First-principles data

At the r2SCAN level, a-Zn<sub>0.49</sub>Sn<sub>0.39</sub>Ga<sub>0.12</sub>O<sub>1.45</sub> (remark: a learned potential made the glass) shows a total dielectric constant (electronic + ionic) of 14.5.